Simulation summary

Compound	Symmetry	System	Method	Remark	Result
clean Si(001)-2×1	-	reaction GeH3C4H9(g) → GeH2C4H9* + H* (dissociative adsorption) at the two atoms of one dimer (bare Si and bare Si), 2.36 nm² cell	r2SCAN+rVV10	-	zero-point vibrational energy (ZPVE) correction to the barrier height, measured from the adsorbed state -0.02 eV; difference in zero-point energy between the transition state and the separated reactants -0.03 eV; zero-point vibrational energy (ZPVE) correction to the adsorption energy of the reactant before it reacts -0.01 eV; change in the product's energy relative to the separated reactants on including ZPE 0.03 eV
reaction AlH2(Me-amd)* → AlH(Me-amd)* + H* on Al/Sc-terminated Al3Sc(111)	-	Me-amd: N,N'-dimethylacetamidinate	harmonic transition-state theory on optB88-vdW//rev-vdW-DF2	the same calculation in rev-vdW-DF2 missed its lab check on barriers; no saddle, as the path falls straight to the products	base-10 logarithm of the per-site reverse rate constant in s⁻¹ at 300 °C and unit coverages 4.5; log10 of the reactive sticking probability at 300 °C 0.0
gaseous HfCpCl⁺	-	doublet, cation of: chloro(cyclopentadienyl)hafnium	ωB97X-D3(BJ)	-	zero-point vibrational energy 2.342 eV
CH3* → CH2* + H* on the Si-terminated C54-TiSi2(111) surface	-	-	harmonic transition-state theory on RPBE//rev-vdW-DF2	-	log10 k_fwd (s⁻¹) at 200 °C 3.7; log10 k_fwd (s⁻¹) at 300 °C 5.2; log10 k_fwd (s⁻¹) at 400 °C 6.3; base-10 logarithm of the per-site reverse rate constant in s⁻¹ at 300 °C and unit coverages 9.8
gas-phase reaction [GaHCl2]2 → 2 GaHCl2	-	-	PBE0-D3(BJ)	not checked against measurements	enthalpy change of dissociation at 298 K 99.0 kJ/mol; ΔrS(298 K, 1 bar) 168 J/(mol K)
Ti(NH2)I4* → Ti(NH2)I3* + I* on N/Ti-terminated TiN(100)	-	-	r2SCAN+rVV10//rev-vdW-DF2	this method puts whole depositions too far uphill	ΔrE for separately adsorbed species -1.22 eV
Ag3Pt	No. 221	-	r2SCAN	not checked against measurements	total Fermi surface area, summed over both spins 29.2 Å⁻²; ⟨vF⟩ 10.9 ×10⁵ m/s; density of states at the Fermi level 0.311 states/(eV atom)
Al(C2H5)Cl2* → AlCl2* + C2H5* on Al-terminated RuAl(100)	-	-	rev-vdW-DF2	this method missed its lab check	forward activation barrier from the adsorbed reactant 0.98 eV; transition-state energy relative to the gas-phase reactant -1.29 eV
monoclinic (P21/c) ZrO2 with N on 3.12% of the anion sites and compensating vacancies on 1.56% of the O sites	-	clamped to the polar phase's (001) plane at 0% biaxial strain, in its own lowest orientation, Zr32O61N2 cell	r2SCAN+rVV10	-	density 5.830 g/cm3; effective polar phonon wavenumber 353 cm^-1
zincblende InP	No. 216	Al interstitial (Al_i), +3 charge state, 1 × 10²⁰ defects per cm³, excluding phonon scattering by free carriers	HSE06 (partly with r2SCAN force constants) + T-matrix and Boltzmann transport	the same calculation in r2SCAN missed its lab check on dopants that give free carriers; the defect's scattering is probably a little low	relative decrease in lattice thermal conductivity κL at 300 K 66 %; increase in inverse thermal conductivity at 300 K 27 m K/kW
an isolated pair of neutral Li and Bi atoms	-	lowest electronic state found, spin-unrestricted	scalar-relativistic r2SCAN	-	⟨S²⟩(R = 0.9 Å) 0.00; ⟨S²⟩(R = 1 Å) 0.00; ⟨S²⟩(R = 1.1 Å) 0.00; ⟨S²⟩(R = 1.2 Å) 0.00; ⟨S²⟩(R = 1.3 Å) 0.00; ⟨S²⟩(R = 1.4 Å) 0.00
bare MgO(100)	-	C atom (bonded to 3 H and C) of intact adsorbed acetic acid, coverage 0.71 per nm²	r2SCAN on r2SCAN+rVV10 geometries	at best metastable, as a reacted form is lower	Bader effective charge of carbon in the ground state -0.07 e; Bader charge on core-ionised C, counting the hole's positive charge -1.13 e; extra electrons in the adsorbate's Bader volumes with the core hole relative to the ground state (overestimate of charge transfer) 0.12
splitting of the silicon–hydrogen bond of Si(GeH3)2F–H (a cluster mimicking SiGe) by HF dissolved in water	-	microsolvated by 3 extra waters, 1 mol/L etchant, associative route	LC-ωPBE-D3(BJ)/SMD//B3LYP-D4	this method missed its lab check	complexation free energy at 25 °C (reactant complex minus separated reactants) 26.7 kJ/mol; relative Gibbs energy of TS1 (Si-F bond forming and H transfer, 25 °C, separated reactants taken as zero) 28.1 kJ/mol; free energy of the adduct intermediate relative to the isolated reactants at 25 °C 26.3 kJ/mol; ΔG‡ of TS2 (Si–H scission with H transfer, 25 °C) measured from the separated reactants 67.2 kJ/mol; ΔG of the product complex vs. separated reactants (25 °C) -51.2 kJ/mol
gas-phase dipolar dissociation e⁻ + InH3(AsH3) → InH3⁻ + AsH3⁺ + e⁻	-	-	CCSD(T)//ωB97X-D3(BJ)	not checked against measurements	thermochemical threshold at 0 K 9.44 eV
gas-phase reaction BeMe2 → BeMe + Me	-	-	PBE0-D3(BJ)	-	r(Be-C), leaving ligand, reactant geometry 1.680 Å; total Wiberg-Mayer bond index to the leaving ligand 0.52; relaxed force constant of the breaking bond 266 N/m; net Bader charge on the leaving group in the reactant -0.85 e; electronic dissociation energy to unrelaxed fragments 431 kJ/mol
bare Ru(0001)	-	N atom (bonded to 2 C and Hf) of intact adsorbed Hf(NEtMe)4, coverage 0.63 per nm²	RPBE ΔSCF on r2SCAN+rVV10 geometries	its lab check passed, but had no case like this; the hole is probably overscreened in this small cell; a charge-transfer final state, so the main line may lie higher	Fermi-referenced N 1s XPS binding energy calibrated to a single measured peak 397.88 eV